formula; system; functional; remark; bare-substrate work function [eV]
clean Al(111); ordered monolayer of the thiol C11H22S (R-SH → RS* + ½ H2, R = undec-10-enyl), coverage 4.84 molecules nm⁻², 1 per surface cell; rev-vdW-DF2; not checked against measurements; 4.32